Cu4MnSe4 (I-42m), at 4 GPa / DFT-HSE06 / magnetic moment 0.35 Bohr magnetons per atom
Rb2MnCl4 (I4/mmm) / DFT-HSE06 / magnetic moment 0.00 Bohr magnetons per atom
corundum V2O3 (R-3c), +1% biaxial strain in the (11-20) plane / DFT-PBEsol / magnetic moment 0.44 Bohr magnetons per atom
tetragonal intermetallic HfRh2Co (P4/mmm, no. 123) / DFT-HSE06 / magnetic moment 0.66 Bohr magnetons per atom
rhombohedral manganese hafnium bromide (MnHfBr6) (R-3, no. 148) / PBEsol+SOC / magnetic moment 0.62 Bohr magnetons per atom
trigonal lanthanum ruthenium bismuth oxide (LaRuBiO6) (P312, no. 149) / PBEsol+U / magnetic moment 0.22 Bohr magnetons per atom
trigonal VSnS3Se (P3m1, no. 156) / r2SCAN+D3(BJ) / magnetic moment 0.17 Bohr magnetons per atom
tetragonal gadolinium tin carbide (GdSnC) (P4/nmm, no. 129), fixed GdSnO cell / PBEsol+SOC / magnetic moment 2.22 Bohr magnetons per atom
orthorhombic Cs2NaLiMn2Te4 (C222, no. 21) / PBEsol+SOC (remark: not the ground state) / magnetic moment 1.00 Bohr magnetons per atom
L12 MnNi3, +1% [110] uniaxial strain / DFT-r2SCAN / magnetic moment 1.39 Bohr magnetons per atom; vs experiment: unstrained MnNi3 (Cu3Au type, Pm-3m): saturation moment per atom 1.1 μB (0 K, ordered)
MnPtSe4 (P-1) / optB88-vdW+U / magnetic moment 0.00 Bohr magnetons per atom
orthorhombic Cr2FeCo3Ga2C2 (Fmmm, no. 69) / DFT-r2SCAN / magnetic moment 0.80 Bohr magnetons per atom